First-principles data

Task: estimate the HSE06 hybrid DFT result for an O vacancy near the interface of amorphous Al2O3 on ZnO(11-20) (3.5 Å into the amorphous Al2O3 from interface 2, at a site bonded to 3 Al) (remark: one site in one model; shallow levels aren't counted; a nearby site is lower; a lower state of another sort isn't counted; a lower structure may be missing).
Answer: stable charge across the gap of ZnO 2 e